Simulation summary

CsCu2Cl2I (P2_1/m, #11), (100)-oriented surface, 7.1 Å film
functional: r2SCAN
E_vac − E_VBM: 4.43 eV

K3TiTa2O9 (P-3m1, #164), neutral O vacancy (V_O) (next to 1 Ta and 1 Ti), 30-atom cell
functional: r2SCAN
average DOS within approximately ±0.4 eV of the Fermi level: 0.000 states/eV per atom

MgHgSi2As4 (Ama2, #40)
functional: PBEsol
cell parameter a: 8.249 Å
unit-cell edge length b: 8.306 Å
unit cell dimension c: 11.16 Å
volumetric mass density: 5.045 g/cm3
average nearest-neighbour interatomic distance: 2.398 Å
mean Hg–neighbor distance (4 nearest neighbors): 2.650 Å

Zn2PN3 (Cmc21), Sn substituting for P, 1 in 6
functional: r2SCAN
remark: doubtful
substitutional energy: 4.97 eV